RbCaSbI6 (P312) by PET-MAD-S 1.6 (machine-learned potential) -> K0 7 GPa
NaBaHgSb (No. 216) by DFT-PBEsol -> K0 29 GPa
Ta4Ga3Al (No. 25) by DFT-HSE06 -> K0 180 GPa
NaAg2PS4 (No. 121) by PET-OMat-S (machine-learned potential) -> K0 42 GPa
HfW2C2 (No. 166) by MACE-MPA-0 (machine-learned potential) -> K0 329 GPa
Cs2CeCl6 (P-3m1) by DFT-HSE06 -> K0 12 GPa
Pt3Pd4Sn (No. 12) by PET-OMat-S (machine-learned potential) -> K0 183 GPa
Ru9Pt (No. 187) by PET-OMat-S (machine-learned potential) -> K0 288 GPa
Mo3Rh (No. 223) by DFT-PBEsol -> K0 286 GPa
Sr2MgHg3 (No. 8) by PET-OMat-S (machine-learned potential) -> K0 28 GPa
Sc5Ag4Sn (No. 123), in the unit cell of Sc5Ag4Al by PET-OMat-S (machine-learned potential) -> K0 88 GPa
Al3MoRu2 (No. 123), in the unit cell of Ti3MoRu2 by GAM -> K0 141 GPa
W5Al (No. 12) by PET-OMat-S (machine-learned potential) -> K0 251 GPa
Pt3AuSi6 (R-3m) by MACE-MPA-0 (machine-learned potential) -> K0 128 GPa
CuAu2Sn4 (C2/m) by MACE-MPA-0 (machine-learned potential) -> K0 58 GPa
CaPb2S3 (No. 164) by DFT (LDA) -> K0 66 GPa